{"formula": "Ca5Au2", "sg": "C2/c", "case": "(001) surface, 7.6 Å film", "xc": "HSE", "theoretical band gap [eV]": 0.0}
{"formula": "In4AlSb5", "sg": "I-4m2", "case": "(100) surface, 9.1 Å film", "xc": "r2SCAN+rVV10", "surface energy [J/m2]": 0.6}